Simulation summary

ordered Ga$_{0.75}$Al$_{0.25}$P (space group P-43m), Ti$_{\mathrm{Ga}}$, ordered alloy
functional: HSE06
d$_{NN}$(Ti–P) at q = +1: 2.38 Å
off-center displacement of Ti (charge state +1): 0.02 Å
d$_{NN}$(Ti–P) at q = -1: 2.46 Å
off-center displacement of Ti (charge state -1): 0.01 Å